O3* on Pt(111)
functional: detailed balance with unit sticking on rev-vdW-DF2
remark: this method missed its lab check on binding energies
log10 k_des(200 °C) in s⁻¹: -2.6
log10 k_des(300 °C) in s⁻¹: 0.7
log10 k_des(400 °C) in s⁻¹: 3.0

CO adsorbed on Si-terminated TaSi2(10-12)
functional: detailed balance with unit sticking on r2SCAN+rVV10//rev-vdW-DF2
remark: the same calculation in rev-vdW-DF2 missed its lab check on binding energies
log10 k_des(200 °C) in s⁻¹: 0.5
log10 k_des(300 °C) in s⁻¹: 3.1
log10 k_des(400 °C) in s⁻¹: 4.9

Al(MeCp) adsorbed on Al/Sc-terminated Al3Sc(111)
functional: detailed balance with unit sticking on RPBE//rev-vdW-DF2
remark: the same calculation in rev-vdW-DF2 missed its lab check on binding energies
log10 k_des(200 °C) in s⁻¹: 4.5
log10 k_des(300 °C) in s⁻¹: 6.6
log10 k_des(400 °C) in s⁻¹: 8.0

Hacac adsorbed on Al/Ir-terminated IrAl(110), Hacac: acetylacetone (enol)
functional: detailed balance with unit sticking on optB88-vdW//rev-vdW-DF2
remark: the same calculation in rev-vdW-DF2 missed its lab check on binding energies
log10 k_des(200 °C) in s⁻¹: 4.0
log10 k_des(300 °C) in s⁻¹: 6.7
log10 k_des(400 °C) in s⁻¹: 8.6

adsorbed CH3CH(CH3)NH2 on Ni/Si-terminated NiSi(111)
functional: detailed balance with unit sticking on r2SCAN+rVV10//rev-vdW-DF2
remark: the same calculation in rev-vdW-DF2 missed its lab check on binding energies
log10 k_des(200 °C) in s⁻¹: -1.1
log10 k_des(300 °C) in s⁻¹: 2.0
log10 k_des(400 °C) in s⁻¹: 4.2

SiH3OH adsorbed on Mo(321)
functional: detailed balance with unit sticking on optB88-vdW//rev-vdW-DF2
remark: the same calculation in rev-vdW-DF2 missed its lab check on binding energies; some starts fell apart, so it may be short-lived
log10 k_des(200 °C) in s⁻¹: -5.9
log10 k_des(300 °C) in s⁻¹: -1.7
log10 k_des(400 °C) in s⁻¹: 1.1

CH3C(CH3)O* on W(110)
functional: detailed balance with unit sticking on optB88-vdW//rev-vdW-DF2
remark: the same calculation in rev-vdW-DF2 missed its lab check on binding energies
log10 k_des(200 °C) in s⁻¹: -2.3
log10 k_des(300 °C) in s⁻¹: 1.3
log10 k_des(400 °C) in s⁻¹: 3.8

CH2CO adsorbed on Ru(10-15)
functional: detailed balance with unit sticking on optB88-vdW//rev-vdW-DF2
remark: the same calculation in rev-vdW-DF2 missed its lab check on binding energies
log10 k_des(200 °C) in s⁻¹: -5.5
log10 k_des(300 °C) in s⁻¹: -1.4
log10 k_des(400 °C) in s⁻¹: 1.4

AlHI2/Al3Ta(110) (Al-terminated)
functional: detailed balance with unit sticking on r2SCAN+rVV10//rev-vdW-DF2
remark: the same calculation in rev-vdW-DF2 missed its lab check on binding energies
log10 k_des(200 °C) in s⁻¹: -10.7
log10 k_des(300 °C) in s⁻¹: -5.8
log10 k_des(400 °C) in s⁻¹: -2.4

SiClI3/Mo5Si3(110) (Si-terminated)
functional: detailed balance with unit sticking on optB88-vdW//rev-vdW-DF2
remark: the same calculation in rev-vdW-DF2 missed its lab check on binding energies; some starts fell apart, so it may be short-lived
log10 k_des(200 °C) in s⁻¹: -7.9
log10 k_des(300 °C) in s⁻¹: -3.5
log10 k_des(400 °C) in s⁻¹: -0.4

HiPr-amd adsorbed on Co/Si-terminated CoSi(100), HiPr-amd: N,N'-diisopropylacetamidine
functional: detailed balance with unit sticking on optB88-vdW//rev-vdW-DF2
remark: the same calculation in rev-vdW-DF2 missed its lab check on binding energies
log10 k_des(200 °C) in s⁻¹: -0.3
log10 k_des(300 °C) in s⁻¹: 3.3
log10 k_des(400 °C) in s⁻¹: 5.8

Ir(C2H4)2Cp adsorbed on Ir(111)
functional: detailed balance with unit sticking on optB88-vdW//rev-vdW-DF2
remark: the same calculation in rev-vdW-DF2 missed its lab check on binding energies
log10 k_des(200 °C) in s⁻¹: 6.9
log10 k_des(300 °C) in s⁻¹: 8.9
log10 k_des(400 °C) in s⁻¹: 10.3

AlF* on Rh(111)
functional: detailed balance with unit sticking on optB88-vdW//rev-vdW-DF2
remark: the same calculation in rev-vdW-DF2 missed its lab check on binding energies
log10 k_des(200 °C) in s⁻¹: -16.8
log10 k_des(300 °C) in s⁻¹: -11.1
log10 k_des(400 °C) in s⁻¹: -7.2

SiBr4* on the Si-terminated hexagonal MoSi2(10-11) surface
functional: detailed balance with unit sticking on optB88-vdW//rev-vdW-DF2
remark: the same calculation in rev-vdW-DF2 missed its lab check on binding energies
log10 k_des(200 °C) in s⁻¹: 10.2
log10 k_des(300 °C) in s⁻¹: 11.3
log10 k_des(400 °C) in s⁻¹: 11.9

cyclo[CH2CH2CH2CH2CH2CH2CHCH]* on Si-terminated PtSi(011) (lattice axes b < a < c)
functional: detailed balance with unit sticking on r2SCAN+rVV10//rev-vdW-DF2
remark: the same calculation in rev-vdW-DF2 missed its lab check on binding energies
log10 k_des(200 °C) in s⁻¹: -4.4
log10 k_des(300 °C) in s⁻¹: -0.4
log10 k_des(400 °C) in s⁻¹: 2.3

Al(CH2CHCH2)(N(CH3)2)2(ad) on the (110) face of RhAl ending in a mixed Al–Rh layer
functional: detailed balance with unit sticking on rev-vdW-DF2
remark: this method missed its lab check on binding energies
log10 k_des(200 °C) in s⁻¹: -11.8
log10 k_des(300 °C) in s⁻¹: -6.0
log10 k_des(400 °C) in s⁻¹: -2.0